crystal  case  method  remark  WF shift vs. uncoated substrate [eV]
bare Cu(110) substrate  ordered monolayer of the thiol C10H5F17S (R-SH → RS* + ½ H2, R = 1H,1H,2H,2H-perfluorodecyl), 3.19 molecules per nm², 2 per cell  BEEF-vdW on rev-vdW-DF2 geometries  this kind of calculation missed its lab check; without the metal adatoms that real thiolates bind; such changes were mostly too negative; a thicker slab binds a little more weakly  0.83
bare Al(111) substrate  ordered monolayer of the phosphonic acid C4H11O3P (R-PO(OH)2 → RPO3H* + ½ H2, R = butyl), 4.84 molecules per nm², 1 per cell  optB88-vdW on rev-vdW-DF2 geometries  this kind of calculation missed its lab check; such changes were mostly too negative; noisy by about 0.05 eV; a thicker slab binds a little more weakly  -2.10